Computed values

| Crystal | Space group | System | Functional | Remark | Result | experimental value |
|---|---|---|---|---|---|---|
| Mg3IrAu2 | P4/mmm | (110) surface, 11.0 Å film | WC | - | density of states N(E) averaged over approximately EF ± 0.2 eV 0.415 states/eV per atom | - |
| Bi2 Li4 Sr1 | R-3m | (11-20) facet, film 4.8 angstroms in thickness | PBEsol | - | IP 3.4 eV | - |
| Ba3 Ca1 Co2 N2 Na2 | Fmmm | - | r²SCAN | - | ρ_calc 4.499 g/cm3; nearest-neighbor distance averaged over all atoms 2.542 Å; lattice parameter along the a axis 7.134 Å; length of lattice vector b 11.41 Å; length of lattice vector c 11.68 Å; average distance between Ba and its 2 nearest neighbours 2.921 Å | - |
| Co5Ni3Si4 | Pm | - | r²SCAN+rVV10 | - | density of states N(E) averaged over approximately EF ± 0.4 eV 0.766 states/eV per atom | - |
| Au2 Se4 Si1 Sr1 | I222 | - | r²SCAN | - | lattice parameter along the a axis 6.579 Å; length of lattice vector b 7.744 Å; length of lattice vector c 8.437 Å; ρ_calc 6.378 g/cm3; nearest-neighbor distance averaged over all atoms 2.446 Å; shortest interatomic distance d_min 2.304 Å | - |
| Mg2 Zn1 Zr2 | I4/mmm | - | PBEsol | without LO-TO splitting | highest Γ-point phonon frequency 259 cm⁻¹ | - |
| KTbS2 | R-3m | - | HSE06 | doubtful: the k-points may have missed a band edge, or a crossing of bands | calculated band-gap energy 3.2 eV | - |
| Cu4 Gd1 In1 | F-43m | Hf at the Gd position (HfGd), 1 out of 4 | r²SCAN | - | reflectance at 589 nm 68.43 %; refractive index n (λ = 589 nm) 3.039; extinction coefficient at 589 nm 4.710; refractive index n (λ = 193 nm) 0.987; extinction coefficient at 193 nm 2.130 | - |
| Al1 Au1 S1 Se1 | Cm | - | PBEsol | - | modulus of rigidity (Hill average) 24.98 GPa; Young's modulus (Voigt–Reuss–Hill average) 67.56 GPa; highest Γ-point phonon frequency of the simulation cell 445.3 cm⁻¹; excess enthalpy over a mechanical mixture of R-3m AuAlS2 and R-3m AuAlSe2 5.901 meV/atom; Voigt-Reuss-Hill Poisson ratio ν_VRH 0.352; longitudinal acoustic velocity (polycrystalline average) 4.039 km/s | - |
| As2 Pt2 Sr1 | P2_1/c | (0 1 0) facet, film 4.5 angstroms in thickness | LDA | - | WF 3.7 eV | - |
| L12-ordered Au3Cu | - | Al at the Au position (AlAu), 1 out of 24 | PET-OMAD-S (machine-learned potential) | - | ΔE_sub -0.9 eV | - |
| Ba2CaMoO6 | C2/m | - | PBEsol | - | lattice parameter along the a axis 10.18 Å; length of lattice vector b 5.875 Å; length of lattice vector c 5.928 Å; ρ_calc 5.818 g/cm3; nearest-neighbor distance averaged over all atoms 2.109 Å; conventional unit cell angle β 125.4 ° | - |
| Mg5In2Ga | I4/mmm | - | PBEsol | - | density of states N(E) averaged over approximately EF ± 0.2 eV 0.413 states/eV per atom; modulus of rigidity (Hill average) 21.16 GPa; Young's modulus (Voigt–Reuss–Hill average) 54.79 GPa; elastic stiffness c11 74.78 GPa; elastic stiffness c12 29.55 GPa; elastic stiffness c13 30.90 GPa | - |
| EuRhAl4Si2 | P4/mmm | Ir substituting for Rh, 1 in 4 | PBEsol | - | density of states N(E) averaged over approximately EF ± 0.4 eV 0.545 states/eV per atom; spin polarisation in the vicinity of the Fermi level 53.19 %; M_tot per cell 27.31 μB; maximum atom-resolved spin moment 6.737 μB | - |
| O4 W1 Zn1 | - | film, in (001) orientation,, ~8 Å slab cut parallel to {101} of the tetragonal parent structure, with S occupying the outermost O sites | HSE06 | - | calculated lowest direct bandgap 2.133 eV | - |
| S1 Sc2 | P6_3mc | - | HISS | - | density of states N(E) averaged over approximately EF ± 0.4 eV 0.720 states/eV per atom | - |
| Cd1 Pd5 | C2/m | - | r²SCAN | - | density of states N(E) averaged over approximately EF ± 0.4 eV 1.155 states/eV per atom; modulus of rigidity (Hill average) 47.22 GPa; Young's modulus (Voigt–Reuss–Hill average) 129.2 GPa; Voigt-Reuss-Hill Poisson ratio ν_VRH 0.368; longitudinal acoustic velocity (polycrystalline average) 4.442 km/s; transverse wave speed cT in a polycrystalline solid 2.028 km/s | - |
| MgTl2SnS4 | I-42m | Ga substituting for Sn, 1 in 4 | PBEsol | - | ΔE_sub 0.0 eV | - |
| PtO2 | Pa-3 | (001) surface, 7.4 Å film | vdW-DF3-opt2 | - | WF 6.7 eV | - |
| WTiSi2 | Pmn21 | (100) surface, 4.0 Å film | r²SCAN | - | density of states N(E) averaged over approximately EF ± 0.2 eV 0.809 states/eV per atom | - |
| As2 Cd1 | P4_12_12 | (1 0 0) facet, film 8.4 angstroms in thickness | LDA | - | IP 4.6 eV | - |
| Ba4 Mg3 | Cmmm | Al at the Mg position (AlMg), 1 out of 12 | PET-OMAD-S (machine-learned potential) | - | ΔE_sub 0.1 eV | - |
| zinc-blende BeS | F-43m | - | DSH | - | calculated maximum bandgap in the neighbourhood of the Fermi energy 4.726 eV; calculated HOMO-LUMO energy gap ΔEHL 4.726 eV | band gap 5.5 eV |
| Co | P6/mmm | (0001) facet, film 5.6 angstroms in thickness | LDA | - | magnetization M 1.7 Bohr magnetons per atom | - |